First-principles data

r²SCAN+rVV10 predicts that a LiF(100)/SrCu2O2(101) junction has a work of separation of 0.558 J/m², a shortest distance across of 1.87 Å and an interface dipole of 0.153 eV. r²SCAN+rVV10 with HSE06 band edges predicts that the TiB(001)/AlSb(100) contact (remark: this method failed a lab check: a barrier's change between two metals on one substrate) has an electron barrier of 0.548 eV and a hole barrier of 1.01 eV. r²SCAN+rVV10 predicts that F-43m GaSb(110) on P-4m2 CdZnTe2(112) [zincblende (110)] has a work of separation of 1.00 J/m², a shortest distance across of 2.63 Å and an interface dipole of -0.0367 eV. r²SCAN+rVV10 predicts that a Fe(110)/BAs(110) junction has a shortest distance across of 2.01 Å and an interface dipole of 0.309 eV. r²SCAN+rVV10 with HSE06 band edges gives Ge(100) grown on cubic C(100) a conduction offset (film less substrate) of -3.36 eV. HSE06+SOC predicts that the interface of In0.4375Ga0.5625As0.9375Sb0.0625 with Al0.6875Ga0.3125As0.4375Sb0.5625 grown on InP(001) has an electron barrier from the first layer into the second of 1.03 eV, a hole barrier from the first layer into the second of -0.0844 eV, a calculated first layer's gap of 0.539 eV and a calculated second layer's gap of 1.48 eV. r²SCAN+rVV10 with HSE06 band edges gives the Cr3C(001)/CaO(100) contact (remark: this method failed a lab check: a barrier's change between two metals on one substrate) an electron barrier of 1.26 eV and a hole barrier of 4.05 eV. r²SCAN+rVV10 gives Fm-3m NaCl(100) on Fm-3m MgS(100) a work of separation of 0.228 J/m², a shortest distance across of 2.75 Å and an interface dipole of -0.129 eV. DFT-r2SCAN gives NbB2 on BeTe(001) an interface energy of 1.39 J/m². r²SCAN+rVV10 gives a FeRh(100)/MgO(100) junction (remark: this method failed a lab check: work of separation) a work of separation of 2.04 J/m². r²SCAN+rVV10 with HSE06 band edges predicts that AlPO4(0001) grown on MoSe2(0001) has a valence offset (film less substrate) of -3.18 eV and a conduction offset (film less substrate) of 3.26 eV. r²SCAN+rVV10 with HSE06 band edges gives the ZrC(100)/CaO(100) contact (remark: this method failed a lab check: a barrier's change between two metals on one substrate) an electron barrier of 2.11 eV and a hole barrier of 3.20 eV. r²SCAN+rVV10 gives an AlInP2(100) [zincblende (110)]/InN(11-20) junction a work of separation of 1.80 J/m², a shortest distance across of 1.81 Å and an interface dipole of 1.03 eV. r²SCAN+rVV10 with HSE06 band edges predicts that the Pt3Ge(101)/BaSb2O6(11-20) contact (remark: this method failed a lab check: a barrier's change between two metals on one substrate) has an electron barrier of 1.78 eV and a hole barrier of 3.08 eV. DFT-r2SCAN predicts that Sc2NbWC3H (No. 160) has a bulk modulus of 210 GPa. r²SCAN+rVV10 predicts that Pm-3m Ba3SnO(100) on Fm-3m CaO(100) has a shortest distance across of 2.77 Å and an interface dipole of 0.696 eV. DFT-r2SCAN predicts that the Ca3MgHf3ZrO12(010) surface (No. 1) has a surface energy of 1.44 J/m2. r²SCAN+rVV10 gives a PtTe(0001)/NaTmS2(0001) junction (remark: this method failed a lab check: work of separation) a work of separation of 0.400 J/m². r²SCAN+rVV10 predicts that P-3m1 MgBr2(0001) on P-3m1 Tm2O2S(0001), fit 2 has a work of separation of 0.250 J/m², a shortest distance across of 3.30 Å and an interface dipole of -0.142 eV. r²SCAN+rVV10 gives a ThCu2P2(10-11)/Ag2ZnSnS4(001) junction a work of separation of 0.940 J/m², a shortest distance across of 2.41 Å and an interface dipole of -0.375 eV. r²SCAN+rVV10 gives a hexagonal BN(0001)/GeF2(101) junction a work of separation of 0.220 J/m², a shortest distance across of 3.20 Å and an interface dipole of -0.119 eV. DFT-r2SCAN predicts that amorphous HfO2 with an AlBa metal gate (remark: a learned potential made the glass) has a work function of the parted electrode of 2.34 eV and a unrelaxed work of separation of 1.98 J/m². DFT-r2SCAN gives Hf6Al2O (Fm-3m) a bulk modulus of 136 GPa. HSE06+SOC predicts that the interface of InAs with In0.25Al0.0625Ga0.6875Sb grown on AlSb(001) has an electron barrier from the first layer into the second of 0.813 eV, a hole barrier from the first layer into the second of -0.535 eV, a calculated first layer's gap of 0.175 eV and a calculated second layer's gap of 0.453 eV. r²SCAN with HSE06 band edges predicts that MgPt on amorphous Al2O3 (remark: a learned potential made the glass; doubtful) has a hole barrier of 4.58 eV. r²SCAN+rVV10 gives an Au(100)/Li3TaO4(010) junction (remark: this method failed a lab check: work of separation) a work of separation of 0.740 J/m². r²SCAN+rVV10 with HSE06 band edges gives CaI2(0001) grown on Mg3Sb2(0001), lattice match 2 a valence offset (film less substrate) of -3.63 eV and a conduction offset (film less substrate) of 0.129 eV. r²SCAN+rVV10 with HSE06 band edges predicts that MgS(100) grown on CuCl(100), lattice match 2 has a valence offset (film less substrate) of -0.429 eV and a conduction offset (film less substrate) of 1.04 eV. r²SCAN+rVV10 with HSE06 band edges predicts that Pm-3m RbCaF3(110) on Pnma LaYO3(001) has a valence offset (film less substrate) of -3.42 eV and a conduction offset (film less substrate) of -1.05 eV. r²SCAN+rVV10 with HSE06 band edges gives Rb2S3(110) grown on tetragonal PbTiO3(100) a valence offset (film less substrate) of 0.991 eV and a conduction offset (film less substrate) of 0.529 eV. r²SCAN+rVV10 with HSE06 band edges predicts that hexagonal BN(0001) grown on BeS(111)A, lattice match 2 has a valence offset (film less substrate) of -1.06 eV and a conduction offset (film less substrate) of 0.379 eV. r²SCAN+rVV10 gives Bi(01-12)/monolayer SnSe a unrelaxed work of separation of 0.449 J/m², a spacing of 3.25 Å, a work function of the contact of 4.04 eV and a change of vacuum level on adding the sheet of 0.108 eV.